DFT results

Calculations on manganese substituted for nickel at the (111) twin boundary in MnP-structured NiSi (solute on the Ni site 1.6 Å away from the interface plane, boundary area of 1.14 nm² per solute atom) with DFT (r2SCAN) (remark: not checked against measurements) yield an E_seg relative to a substitutional site in bulk NiSi (negative if bound) of -0.03 eV.